Nb$_5$Hf$_{11}$N$_{16}$ (I4mm, #107), neutral nitrogen monovacancy ($\mathrm{V_{N}}$)
functional: DFT (PBEsol)
vacancy-induced change in total magnetic moment: 0.00 μB

Cd$_{18}$Zr$_{36}$N$_{19}$ (Amm2, #38), neutral nitrogen monovacancy ($\mathrm{V_{N}}$)
functional: r2SCAN meta-GGA
vacancy-induced change in total magnetic moment: 0.00 μB

V$_3$FeN$_4$ (P6$_3$/mmc, #194), neutral nitrogen monovacancy ($\mathrm{v_{N}}$)
functional: r2SCAN meta-GGA
vacancy-induced change in total magnetic moment: 2.17 μB

AlFeNa$_2$O$_4$ (C222$_1$, #20), neutral oxygen monovacancy ($\mathrm{V_{O}}$)
functional: r2SCAN+U
vacancy-induced change in total magnetic moment: 0.00 μB

Pt$_2$OsSb$_2$As$_2$Te$_2$ (P2$_1$, #4), neutral antimony monovacancy ($\mathrm{V_{Sb}}$)
functional: r2SCAN+rVV10
vacancy-induced change in total magnetic moment: 0.00 μB

Ta$_3$Ni$_5$O$_{12}$ (R3c, #161), neutral oxygen monovacancy ($\mathrm{V_{O}}$)
functional: r2SCAN meta-GGA
vacancy-induced change in total magnetic moment: 0.00 μB

Ta$_3$SnO$_6$ (P6$_3$, #173), neutral oxygen monovacancy ($\mathrm{V_{O}}$)
functional: r2SCAN meta-GGA
vacancy-induced change in total magnetic moment: 0.00 μB

BiLiNa$_2$O$_4$ (P2/c, #13), neutral oxygen monovacancy ($\mathrm{V_{O}}$)
functional: r2SCAN+rVV10
vacancy-induced change in total magnetic moment: 0.00 μB

In$_4$Rh$_5$Mg (C2/m, #12), neutral indium monovacancy ($\mathrm{V_{In}}$)
functional: r2SCAN meta-GGA
vacancy-induced change in total magnetic moment: 0.00 μB

RuDySi (Pnma, #62), neutral dysprosium monovacancy ($\mathrm{V_{Dy}}$)
functional: r2SCAN meta-GGA
remark: 4f moments left out
vacancy-induced change in total magnetic moment: 0.00 μB

Al$_4$Ni$_3$Mn (Cmmm, #65), neutral manganese monovacancy ($\mathrm{V_{Mn}}$)
functional: r2SCAN meta-GGA
vacancy-induced change in total magnetic moment: 3.41 μB

Bi$_4$Y$_2$O$_8$Te (I4/mmm, #139), neutral bismuth monovacancy ($\mathrm{V_{Bi}}$)
functional: r2SCAN+rVV10
vacancy-induced change in total magnetic moment: 0.00 μB

Mg2Ga2Se5 (P-3m1), neutral Se vacancy
functional: r2SCAN+rVV10
vacancy-induced change in total magnetic moment: 0.00 μB

2H delafossite AlAgO$_2$, neutral oxygen monovacancy ($\mathrm{V_{O}}$)
functional: r2SCAN meta-GGA
vacancy-induced change in total magnetic moment: 0.00 μB

AlCa$_3$NaAs$_2$Se$_2$ (P2/m, #10), neutral selenium monovacancy ($\mathrm{V_{Se}}$)
functional: r2SCAN+rVV10
vacancy-induced change in total magnetic moment: 0.00 μB

Mo$_2$Ta$_4$Hf$_{26}$C$_{19}$N$_{13}$ (P4/mmm, #123), neutral nitrogen monovacancy ($\mathrm{V_{N}}$)
functional: r2SCAN meta-GGA
vacancy-induced change in total magnetic moment: 0.00 μB

Mo$_6$ThS$_8$ (R$\bar{3}$, #148), neutral sulfur monovacancy ($\mathrm{V_{S}}$)
functional: r2SCAN meta-GGA
vacancy-induced change in total magnetic moment: 0.00 μB

AlLi$_{13}$Si$_2$Te$_4$ (P$\bar{4}$m2, #115), neutral tellurium monovacancy ($\mathrm{V_{Te}}$)
functional: r2SCAN+rVV10
vacancy-induced change in total magnetic moment: 0.00 μB

Gd$_2$Si$_2$O$_7$ (P2$_1$/c, #14), neutral oxygen monovacancy ($\mathrm{V_{O}}$)
functional: r2SCAN meta-GGA
vacancy-induced change in total magnetic moment: 0.00 μB

Si$_{15}$O$_8$N$_{14}$ (Cc, #9), neutral nitrogen monovacancy ($\mathrm{V_{N}}$)
functional: r2SCAN meta-GGA
vacancy-induced change in total magnetic moment: 1 μB

Ta$_2$Ir$_2$Sr$_3$KO$_{12}$ (P4$_2$/n, #86), neutral oxygen monovacancy ($\mathrm{V_{O}}$)
functional: r2SCAN meta-GGA
vacancy-induced change in total magnetic moment: 0.05 μB

Zr$_4$SiN$_2$ (Cmcm, #63), neutral nitrogen monovacancy ($\mathrm{V_{N}}$)
functional: r2SCAN meta-GGA
vacancy-induced change in total magnetic moment: 0.00 μB

Ta$_4$In$_4$LaBa$_7$O$_{24}$ (P$\bar{4}$2m, #111), neutral oxygen monovacancy ($\mathrm{V_{O}}$)
functional: r2SCAN meta-GGA
vacancy-induced change in total magnetic moment: 2 μB

Os$_5$Nd$_4$BaSi$_{15}$ (I4, #79), neutral neodymium monovacancy ($\mathrm{V_{Nd}}$)
functional: r2SCAN meta-GGA
remark: 4f moments left out
vacancy-induced change in total magnetic moment: 0.00 μB